Computed values

A sheet of ZrTi3Se8 was studied in HSE12, where its E_vac − E_CBM equals 5.1 eV.

Within GGA-PBEsol, Ce4Te3SeF4 [I4mm] is found to have a ΔH_f of -2.5 eV/atom.

A Ti_Sc center (site 2 of 2) in Sc4GaN5 [I4/mmm] (1 out of 20) was studied in PET-OMat-S (machine-learned potential), where its substitution energy equals 0.2 eV.

Within r²SCAN, a (001)-oriented slab of Fe3Pt2 (~9 Å thick ({100} of the parent cubic lattice), outermost Fe replaced by Ru) is found to have a near-Fermi-level density of states (DOS, window half-width ≈ 0.2 eV) of 0.883 states/eV per atom, a spin polarization ratio near the Fermi energy of 4.24 % and a highest spin moment of any atom of 3.238 μ_B.

Within WC, a Zr_Y center in YAl6 [P4/nbm] (1 out of 4) (remark: doubtful: it includes the strain energy of another functional's geometry) is found to have a substitution energy of 0.8 eV.

A (110)-oriented surface of Ca2Zn3Ge [Pmc2_1] (film thickness 7.6 Å) was studied in vdW-DF2 (remark: doubtful: it includes the strain energy of another functional's geometry), where its surface formation energy equals 0.8 J m-2.

Within SOGGA11, a Vac_V^{0} center (site 2 of 2) in V2FeGa [Ama2] (supercell of 32 atoms) is found to have a near-Fermi-level density of states (DOS, window half-width ≈ 0.4 eV) of 0.910 states/eV per atom.

Sc9Al3O2 [P-3m1] was studied in LDA, where its near-Fermi-level density of states (DOS, window half-width ≈ 0.4 eV) equals 0.858 states/eV per atom.